Simulation summary

Na2CdSnTe4 (I-42m); PET-OMAD-S (machine-learned potential) (remark: without LO-TO splitting); top zone-centre optical mode: 189 cm⁻¹
alpha-SnS (Pnma), two-dimensional crystal, layer count 3; HSE; conduction band minimum below the vacuum level: 3.2 eV [measured: SnS (Pnma): electron affinity = 3.65 eV (single crystal, 300 K, XPS and IPES)]
Ga4P3As (P-4m2); RPBE; calculated largest gap near E_F: 1.488 eV; calculated highest occupied to lowest unoccupied eigenvalue gap: 1.488 eV [measured: GaP0.75As0.25 (alloy, F-43m): band gap = 2.12 eV (300 K, indirect, single-crystal epitaxial film, optical measurement)]
LaYAl2O6 (R32); GGA-PBE (remark: doubtful); harmonic average of the effective mass of holes over crystal directions: 1.023 m_0